DFT results

r2SCAN run on S segregant at the Ta-terminated Mo(110)/WC-type TaN(0001) coincidence interface, 1.05 nm² of interface per solute atom, surface cell ratio 15:14, relative rotation 0.4°, residual TaN strain 1.4% / -0.7% (remark: not checked against measurements; an idealized interface, with no sites tried inside the TaN; the host has moments that may be an artifact) finished: E_seg^FS, solute from a bulk substitutional site in Mo to the TaN fracture surface (negative = binding) = -5.48 eV
r2SCAN run on interfacial Sb in the Mo(110)/Ti-TiN(111) coincidence interface (Ti-terminated TiN), 0.98 nm² of interface per solute atom, surface cell ratio 14:13, relative rotation 0.8°, residual TiN strain 0.2% / -2.7% (remark: not checked against measurements; an idealized interface, with no sites tried inside the TiN) finished: surface segregation energy E_seg^surf relative to substitution in bulk Mo, solute on the Mo fracture surface (negative if bound) = -2.78 eV
r2SCAN run on Br-doped Σ5 (210)[001] symmetric tilt grain boundary of bcc Mo, solute coverage of one atom per 0.89 nm² (remark: not checked against measurements) finished: E_seg^FS (substitutional site in bulk Mo → as-cleaved surface site, negative = bound) = -6.31 eV
r2SCAN run on magnesium segregated at the Mo(110)∥N-terminated wz-AlN(000-1) coincidence interface, 0.84 nm² of interface per solute atom, surface cell ratio 6:5, relative rotation 19.5°, residual AlN strain 1.4% / -0.6% (remark: not checked against measurements; an idealized interface, with no sites tried inside the AlN) finished: surface segregation energy E_seg^surf relative to substitution in bulk Mo, solute on the Mo fracture surface (negative if bound) = -1.28 eV